Computed values

rhombohedral PbSiAs2 [R3m, #160] / PBE+D3(BJ) / formation energy per atom: 0.15 eV/atom
B4 MgO / DFT (LDA) (remark: doubtful: it includes the strain energy of another functional's geometry) / formation energy per atom: -2.98 eV/atom; vs experiment: MgO (NaCl type, Fm-3m): formation enthalpy -601.7 kJ/mol (298 K)
triclinic ordered Sn0.5Si0.5SSe [P1, #1] / revPBE (remark: doubtful) / m_e*: 0.40 m0
Ta4NbVC4 [C2/m], Zr substituting for Ta (site 1 of 2), 25% Zr / PW91 / mean density of states in a window of roughly ±0.4 eV centred on E_F: 0.318 states/eV per atom
O'3-NaNiO2, (100) facet, 10.0 Å thick film / DFT-r2SCAN / maximum spin magnetic moment on a single atom: 0.855 μB
monoclinic Hf2TiSnS8 [Pm, #6], ultrathin sheet, 2-layer / HSE03 (remark: doubtful) / ionisation energy: 6.82 eV
trigonal CaZn2Sb2 [P-3m1, #164], Te-on-Sb substitution (Te_Sb), 1/12 substitution / DFT-PBEsol / mean density of states in a window of roughly ±0.4 eV centred on E_F: 0.163 states/eV per atom
hexagonal SiO2 [P6322, #182], Ge-on-Si substitution (Ge_Si), 1/12 substitution / HSE06@PBE / calculated widest band gap in the vicinity of the Fermi level: 6.931 eV / calculated HOMO-LUMO gap: 6.931 eV; vs experiment: undoped SiO2 (phase not stated): band gap 9.0 eV (indirect)
LiSi2N3 [Cmc21], (110) surface, 13.8 Å film / HSE06@PBE / calculated min. direct gap: 5.282 eV
cubic diamond (C), (110) facet, 10.1 Å film with H-terminated surfaces / HSE06@PBE / calculated min. direct gap: 2.845 eV; vs experiment: bulk C (diamond, Fd-3m): smallest direct gap 7.02 eV (single crystal, 295 K, type IIb, optical)
rhombohedral Sn2GeSe6 [R-3, #148], ultrathin sheet, 2-layer / PBE+D3(BJ) / average nearest-neighbor distance ⟨d_NN⟩: 2.618 Å / z_max − z_min of the atomic positions: 9.080 Å / average spacing between adjacent layers: 5.952 Å
monoclinic ordered Sn0.2Ge0.1Si0.7 [Cm, #8] / DFT-PBE / formation energy per atom: 0.09 eV/atom
GeSiO4 [Cmmm] / PBE+D3(BJ) / calculated widest band gap in the vicinity of the Fermi level: 2.713 eV / calculated HOMO-LUMO gap: 2.713 eV
tetragonal Zr2TiSiO8 [I-4m2, #119], Sb-on-Ti substitution (Sb_Ti), 1/4 substitution / DFT-PBE / M_tot per cell: 0.998 μB / maximum spin magnetic moment on a single atom: 0.200 μB
α-CdSO4, N-on-O substitution (N_O) (site 3 of 3), 1/16 substitution / DFT-PBEsol / lattice parameter a: 6.678 Å / b: 4.683 Å / unit-cell parameter c: 4.722 Å / average nearest-neighbor distance at the doped site: 1.595 Å / volume change per atom: 0.290 %
FeO [P42/mmc], (101) surface, 9.9 Å film / LDA+U (remark: not the ground state) / maximum spin magnetic moment on a single atom: 3.737 μB
SrAu2As2 [P4/nmm], (100) surface, 9.0 Å film / revPBE+D3(BJ) / work function: 4.06 eV
rhombohedral ordered Ga0.5Al0.5P [R3m, #160], neutral P vacancy (V_P) (next to 3 Ga and 1 P), supercell of 28 atoms / DFT-PBEsol / mean outward relaxation of the nearest neighbours around the defect: -0.128 Å / largest displacement of a host atom: 0.491 Å
tetragonal CdCl2 [P-4m2, #115], ultrathin sheet, 1 monolayer / r²SCAN+D3(BJ) / ionisation energy: 8.33 eV
trigonal ordered In0.5Ga0.5N [P3m1, #156], B-on-Ga substitution (B_Ga), 1/9 substitution / DFT-PBE / substitutional energy: 1.35 eV
monoclinic NaOH [P21/m], (010) surface, 6.7 Å film / HSE06@PBE / EA: 1.29 eV
Cu4Zn [I4/m], (110) surface, 12.3 Å film / revPBE / work function: 3.81 eV
monoclinic VSnSe4 [P2/m, #10] / PBE+D3(BJ) / mean atomic volume: 22.3 Å³ per atom
rhombohedral BiSbSTe2 [R3m, #160] / DFT-HSE06 / calculated bandgap energy: 0.81 eV